SnSb3As (Cc)
functional: r2SCAN+rVV10
electron DOS effective mass: 0.31 m_0
effective density of states at the conduction band edge at 300 K: 4.4e+18 cm^-3
splitting between the lowest and second-lowest conduction bands: 0.73 eV
effective mass of a hole (m*h): 0.54 m_0
density of states effective mass of holes: 0.80 m_0
Nv at 300 K: 1.8e+19 cm^-3

In3MgK3Br8 (R-3m, #166)
functional: r2SCAN+rVV10
electron DOS effective mass: 2.5 m_0
effective density of states at the conduction band edge at 300 K: 9.8e+19 cm^-3
splitting between the lowest and second-lowest conduction bands: 0.00 eV
effective mass of a hole (m*h): 1.4 m_0
density of states effective mass of holes: 1.8 m_0
Nv at 300 K: 6.1e+19 cm^-3

MoHgO4 (C2/c, #15)
functional: r2SCAN meta-GGA
electron DOS effective mass: 2.0 m_0
effective density of states at the conduction band edge at 300 K: 6.9e+19 cm^-3
splitting between the lowest and second-lowest conduction bands: 0.08 eV
effective mass of a hole (m*h): 1.6 m_0
density of states effective mass of holes: 2.9 m_0
Nv at 300 K: 1.3e+20 cm^-3

UCl4F (I4/m, #87)
functional: r2SCAN+rVV10
electron DOS effective mass: 21 m_0
effective density of states at the conduction band edge at 300 K: 2.4e+21 cm^-3
separation between the lowest conduction band and the next one of the same spin: 0.07 eV
density of states effective mass of holes: 37 m_0
Nv at 300 K: 5.7e+21 cm^-3
energy separation to the next valence band of the same spin: 0.78 eV